Calculated properties

| Compound | Symmetry | Case | Method | Remark | κ_lat(200 K) [W m-1 K-1] | κ_lat(400 K) [W m-1 K-1] | κ_lat(600 K) [W m-1 K-1] |
|---|---|---|---|---|---|---|---|
| 4H-SiC | P6_3mc | substitutional gallium on the carbon site (Ga_C), hexagonal C position in the 4H lattice, charge q = +1, 2 unpaired e⁻, free-carrier scattering omitted, defects at 1E20/cm3, directional avg. | r²SCAN + T-matrix and Boltzmann transport | this method missed its lab check on dopants that give free carriers; the defect's scattering is probably a little low; leaves out scattering by the defect's spin or reorientation | 213 | 103 | 73.4 |